Simulation summary

crystal  space group  case  functional  remark  result
ZnIn2SnP4  #121  temperature: 300, mass of: Zn, mass: 40.0  Boltzmann equation in r²SCAN+rVV10, with Zn's mass set to 40  -  mean lattice thermal conductivity at 300 K by the Boltzmann equation in r2SCAN, with one element's mass changed 38.42 W/(m K); lattice thermal conductivity in its best direction at 300 K by the Boltzmann equation in r2SCAN, with one element's mass changed 38.49 W/(m K); lattice thermal conductivity in its worst direction at 300 K by the Boltzmann equation in r2SCAN, with one element's mass changed 38.38 W/(m K); ratio of the best direction's lattice thermal conductivity to the worst's at 300 K by the Boltzmann equation in r2SCAN, with one element's mass changed 1.00; mean lattice thermal conductivity with one isotope of each element at 300 K by the Boltzmann equation in r2SCAN, with one element's mass changed 41.07 W/(m K); mean width of the phonons, as a share of their frequency, at 300 K by the Boltzmann equation in r2SCAN, with one element's mass changed 0.30 %
Cu2InGaTe4  #82  temperature: 300, mass of: Te, mass: 79.0  Boltzmann equation in r²SCAN+rVV10, with Te's mass set to 79  -  mean lattice thermal conductivity at 300 K by the Boltzmann equation in r2SCAN, with one element's mass changed 8.15 W/(m K); lattice thermal conductivity in its best direction at 300 K by the Boltzmann equation in r2SCAN, with one element's mass changed 8.26 W/(m K); lattice thermal conductivity in its worst direction at 300 K by the Boltzmann equation in r2SCAN, with one element's mass changed 7.93 W/(m K); ratio of the best direction's lattice thermal conductivity to the worst's at 300 K by the Boltzmann equation in r2SCAN, with one element's mass changed 1.04; mean lattice thermal conductivity with one isotope of each element at 300 K by the Boltzmann equation in r2SCAN, with one element's mass changed 8.20 W/(m K); mean width of the phonons, as a share of their frequency, at 300 K by the Boltzmann equation in r2SCAN, with one element's mass changed 1.96 %
Mg2SnGeN4  Pc  temperature: 300, mass of: Mg, mass: 72.6  Boltzmann equation in r²SCAN, with Mg's mass set to 72.6  -  mean lattice thermal conductivity at 300 K by the Boltzmann equation in r2SCAN, with one element's mass changed 45.94 W/(m K); lattice thermal conductivity in its best direction at 300 K by the Boltzmann equation in r2SCAN, with one element's mass changed 49.49 W/(m K); lattice thermal conductivity in its worst direction at 300 K by the Boltzmann equation in r2SCAN, with one element's mass changed 44.12 W/(m K); ratio of the best direction's lattice thermal conductivity to the worst's at 300 K by the Boltzmann equation in r2SCAN, with one element's mass changed 1.12; mean lattice thermal conductivity with one isotope of each element at 300 K by the Boltzmann equation in r2SCAN, with one element's mass changed 50.99 W/(m K); mean width of the phonons, as a share of their frequency, at 300 K by the Boltzmann equation in r2SCAN, with one element's mass changed 0.51 %
NaAlPH  #186  temperature: 300, mass of: Na, mass: 3.0  Boltzmann equation in r²SCAN+rVV10, with Na's mass set to 3  -  mean lattice thermal conductivity at 300 K by the Boltzmann equation in r2SCAN, with one element's mass changed 10.72 W/(m K); lattice thermal conductivity in its best direction at 300 K by the Boltzmann equation in r2SCAN, with one element's mass changed 14.38 W/(m K); lattice thermal conductivity in its worst direction at 300 K by the Boltzmann equation in r2SCAN, with one element's mass changed 3.40 W/(m K); ratio of the best direction's lattice thermal conductivity to the worst's at 300 K by the Boltzmann equation in r2SCAN, with one element's mass changed 4.23; mean lattice thermal conductivity with one isotope of each element at 300 K by the Boltzmann equation in r2SCAN, with one element's mass changed 10.73 W/(m K); mean width of the phonons, as a share of their frequency, at 300 K by the Boltzmann equation in r2SCAN, with one element's mass changed 3.25 %
Mg6Se5S  #12  temperature: 300, mass of: S, mass: 79.0  Boltzmann equation in r²SCAN, with S's mass set to 79  -  mean lattice thermal conductivity at 300 K by the Boltzmann equation in r2SCAN, with one element's mass changed 6.46 W/(m K); lattice thermal conductivity in its best direction at 300 K by the Boltzmann equation in r2SCAN, with one element's mass changed 7.13 W/(m K); lattice thermal conductivity in its worst direction at 300 K by the Boltzmann equation in r2SCAN, with one element's mass changed 5.96 W/(m K); ratio of the best direction's lattice thermal conductivity to the worst's at 300 K by the Boltzmann equation in r2SCAN, with one element's mass changed 1.20; mean lattice thermal conductivity with one isotope of each element at 300 K by the Boltzmann equation in r2SCAN, with one element's mass changed 6.59 W/(m K); mean width of the phonons, as a share of their frequency, at 300 K by the Boltzmann equation in r2SCAN, with one element's mass changed 3.50 %
CdGaSbS  Pmn21  temperature: 300, mass of: S, mass: 79.0  Boltzmann equation in r²SCAN+rVV10, with S's mass set to 79  -  mean lattice thermal conductivity at 300 K by the Boltzmann equation in r2SCAN, with one element's mass changed 7.85 W/(m K); lattice thermal conductivity in its best direction at 300 K by the Boltzmann equation in r2SCAN, with one element's mass changed 9.01 W/(m K); lattice thermal conductivity in its worst direction at 300 K by the Boltzmann equation in r2SCAN, with one element's mass changed 6.64 W/(m K); ratio of the best direction's lattice thermal conductivity to the worst's at 300 K by the Boltzmann equation in r2SCAN, with one element's mass changed 1.36; mean lattice thermal conductivity with one isotope of each element at 300 K by the Boltzmann equation in r2SCAN, with one element's mass changed 7.94 W/(m K); mean width of the phonons, as a share of their frequency, at 300 K by the Boltzmann equation in r2SCAN, with one element's mass changed 1.34 %
CdPt3O6  #65  temperature: 300, mass of: Cd, mass: 24.3  Boltzmann equation in r²SCAN, with Cd's mass set to 24.3  -  mean lattice thermal conductivity at 300 K by the Boltzmann equation in r2SCAN, with one element's mass changed 49.57 W/(m K); lattice thermal conductivity in its best direction at 300 K by the Boltzmann equation in r2SCAN, with one element's mass changed 60.72 W/(m K); lattice thermal conductivity in its worst direction at 300 K by the Boltzmann equation in r2SCAN, with one element's mass changed 38.14 W/(m K); ratio of the best direction's lattice thermal conductivity to the worst's at 300 K by the Boltzmann equation in r2SCAN, with one element's mass changed 1.59; mean lattice thermal conductivity with one isotope of each element at 300 K by the Boltzmann equation in r2SCAN, with one element's mass changed 50.28 W/(m K); mean width of the phonons, as a share of their frequency, at 300 K by the Boltzmann equation in r2SCAN, with one element's mass changed 0.52 %
Mg2ZnS3  #9  temperature: 300, mass of: S, mass: 79.0  Boltzmann equation in r²SCAN, with S's mass set to 79  -  mean lattice thermal conductivity at 300 K by the Boltzmann equation in r2SCAN, with one element's mass changed 16.94 W/(m K); lattice thermal conductivity in its best direction at 300 K by the Boltzmann equation in r2SCAN, with one element's mass changed 17.93 W/(m K); lattice thermal conductivity in its worst direction at 300 K by the Boltzmann equation in r2SCAN, with one element's mass changed 15.96 W/(m K); ratio of the best direction's lattice thermal conductivity to the worst's at 300 K by the Boltzmann equation in r2SCAN, with one element's mass changed 1.12; mean lattice thermal conductivity with one isotope of each element at 300 K by the Boltzmann equation in r2SCAN, with one element's mass changed 17.55 W/(m K); mean width of the phonons, as a share of their frequency, at 300 K by the Boltzmann equation in r2SCAN, with one element's mass changed 0.70 %
BaTe2O6  Cmcm  temperature: 300, mass of: Ba, mass: 24.0  Boltzmann equation in r²SCAN, with Ba's mass set to 24  -  mean lattice thermal conductivity at 300 K by the Boltzmann equation in r2SCAN, with one element's mass changed 2.38 W/(m K); lattice thermal conductivity in its best direction at 300 K by the Boltzmann equation in r2SCAN, with one element's mass changed 3.60 W/(m K); lattice thermal conductivity in its worst direction at 300 K by the Boltzmann equation in r2SCAN, with one element's mass changed 0.86 W/(m K); ratio of the best direction's lattice thermal conductivity to the worst's at 300 K by the Boltzmann equation in r2SCAN, with one element's mass changed 4.18; mean lattice thermal conductivity with one isotope of each element at 300 K by the Boltzmann equation in r2SCAN, with one element's mass changed 2.39 W/(m K); mean width of the phonons, as a share of their frequency, at 300 K by the Boltzmann equation in r2SCAN, with one element's mass changed 3.92 %
kesterite-type Cu2ZnGeTe4  -  temperature: 300, mass of: Ge, mass: 28.1  Boltzmann equation in r²SCAN+rVV10, with Ge's mass set to 28.1  without scattering by electrons  mean lattice thermal conductivity at 300 K by the Boltzmann equation in r2SCAN, with one element's mass changed 9.86 W/(m K); lattice thermal conductivity in its best direction at 300 K by the Boltzmann equation in r2SCAN, with one element's mass changed 10.08 W/(m K); lattice thermal conductivity in its worst direction at 300 K by the Boltzmann equation in r2SCAN, with one element's mass changed 9.41 W/(m K); ratio of the best direction's lattice thermal conductivity to the worst's at 300 K by the Boltzmann equation in r2SCAN, with one element's mass changed 1.07; mean lattice thermal conductivity with one isotope of each element at 300 K by the Boltzmann equation in r2SCAN, with one element's mass changed 10.12 W/(m K); lattice thermal conductivity along a at 300 K by the Boltzmann equation in r2SCAN, with one element's mass changed 10.08 W/(m K)
Mg3ZnS4  #215  temperature: 300, mass of: Mg, mass: 65.4  Boltzmann equation in r²SCAN, with Mg's mass set to 65.4  -  mean lattice thermal conductivity at 300 K by the Boltzmann equation in r2SCAN, with one element's mass changed 24.49 W/(m K); lattice thermal conductivity in its best direction at 300 K by the Boltzmann equation in r2SCAN, with one element's mass changed 24.49 W/(m K); lattice thermal conductivity in its worst direction at 300 K by the Boltzmann equation in r2SCAN, with one element's mass changed 24.49 W/(m K); ratio of the best direction's lattice thermal conductivity to the worst's at 300 K by the Boltzmann equation in r2SCAN, with one element's mass changed 1.00; mean lattice thermal conductivity with one isotope of each element at 300 K by the Boltzmann equation in r2SCAN, with one element's mass changed 26.42 W/(m K); mean width of the phonons, as a share of their frequency, at 300 K by the Boltzmann equation in r2SCAN, with one element's mass changed 1.47 %
LuAuO2  #166  temperature: 300, mass of: Au, mass: 63.5  Boltzmann equation in r²SCAN, with Au's mass set to 63.5  -  mean lattice thermal conductivity at 300 K by the Boltzmann equation in r2SCAN, with one element's mass changed 11.61 W/(m K); lattice thermal conductivity in its best direction at 300 K by the Boltzmann equation in r2SCAN, with one element's mass changed 11.61 W/(m K); lattice thermal conductivity in its worst direction at 300 K by the Boltzmann equation in r2SCAN, with one element's mass changed 11.61 W/(m K); ratio of the best direction's lattice thermal conductivity to the worst's at 300 K by the Boltzmann equation in r2SCAN, with one element's mass changed 1.00; mean lattice thermal conductivity with one isotope of each element at 300 K by the Boltzmann equation in r2SCAN, with one element's mass changed 11.61 W/(m K); mean width of the phonons, as a share of their frequency, at 300 K by the Boltzmann equation in r2SCAN, with one element's mass changed 3.29 %